DFT-r2SCAN run on low-density amorphous InGaZnO₄ (5.24 g/cm³), O atom (bonded to 2 In, 1 Ga and 1 Zn at 1.83 to 2.54 Å), defect-free quenched configuration #5 (remark: such values missed their lab check; a learned potential made the glass; the sign means little, as η is near 1) finished: ¹⁷O quadrupolar coupling constant C_Q = 2.13 MHz, electric-field-gradient (EFG) asymmetry η = 0.99